DFT results

Within r2SCAN meta-GGA, TaNiSi (space group Pnma) (partner: Ni(001), face: (1 1 0)) is found to have a work of adhesion W_ad on Ni(001) (r2SCAN) of 3.97 J m⁻², a wetting ratio with the nickel (001) surface calculated using the r²SCAN meta-GGA of 0.77 and an interface energy γ_int with the (001) face of nickel from r²SCAN of 1.40 J m⁻².